| Crystal | System | Method | Remark | Result |
|---|---|---|---|---|
| glassy TiSi2O6 | one Ne atom, at one cell's bottleneck, in a ring of 2 Ti, 4 Si and 6 O atoms, centred 1.91 Å from the nearest atom of the undisturbed glass, closest contact Ne to O 2.45 Å | r2SCAN+rVV10 | a learned potential made the glass | hop distance over the barrier 3.7 angstrom; maximum net displacement of a glass atom in the jump over the barrier 0.2 angstrom; Em of that single hop from its higher-energy site (coarser settings) 0.30 eV; barrier height of that single hop above the lower of its two minima, at coarser numerical settings 0.32 eV |
| pristine platinum (111) substrate | Co atom (in C11H10Co2O5; bonded to 4 C, and to 2 Pt of the surface) of the adsorbed product of the step CCTBA → CO* + C11H10Co2O5* (CCTBA dissociates at its Co-C bond), coverage = 0.94/nm2 | RPBE ΔSCF on r2SCAN+rVV10 geometries | its lab check passed, but had no case like this; the program warned about the relaxation's electronic state; its calibration, in a metal, may not carry over; the product may have lower forms; less sure for a transition metal in a compound | Co 2p3/2 core-level binding energy relative to EF (calibrated against one experimental peak) 778.91 eV |